DFT results

According to PBE, Mg3Pd (space group Pnma) has a net magnetic moment μ of 0.00 μB per atom.
According to r2SCAN, Ba2YF7 (space group Immm) has a net magnetic moment μ of 0.00 μB per atom.
At the r2SCAN+U level, Na5Ni3F18 (space group C2) (remark: the magnetic order is undecided) shows a net magnetic moment μ of 0.04 μB per atom.
According to r2SCAN, Ca2KTl (space group No. 225) has a net magnetic moment μ of 0.00 μB per atom.